Calculated properties

Ga1 In7 S3 Se5 (Pm), two-dimensional structure, 1L; rVV10; calculated Eg 1.36 eV
Cu1 Ga4 Ir2 Sr1 (R-3m), (11-20) face, slab thickness = 4.2 Å; HSE06; calculated Eg 0.00 eV
magnesium orthogermanate (Pbam); MS-PBEl; calculated Eg 3.80 eV; vs expt.: Mg2GeO4 (spinel, Fd-3m): optical gap 5.1 eV (film, spectroscopic ellipsometry)
As1 B4 P2 Sb1 (R3m), (11-20) face, slab thickness = 6.7 Å; PBEsol; calculated Eg 0.30 eV
Ti3Pt5 (P4/mmm), (110) surface, 11.7 Å film; HSE06; calculated Eg 0.00 eV
titanium dichloride (R3m), two-dimensional structure, 3-layer slab; TASK; calculated Eg 1.08 eV
Ge1 Si1 W1 (Cmmm); optPBE-vdW; calculated Eg 0.00 eV
Pd7 V1 (I4/mmm); HSEsol; calculated Eg 0.00 eV
Co2 Ni1 Pd2 (R3m); PBEsol; calculated Eg 0.00 eV
Bi1 Ge1 Y1 (Cmcm), (001) face, slab thickness = 6.2 Å; HISS; calculated Eg 0.00 eV
Pd8 Pt2 Sn1 (C2/m), (001) face, slab thickness = 5.9 Å; HSE06; calculated Eg 0.00 eV
Ag1 Pd5 (Cmmm), (010) face, slab thickness = 5.9 Å; PBEsol; calculated Eg 0.00 eV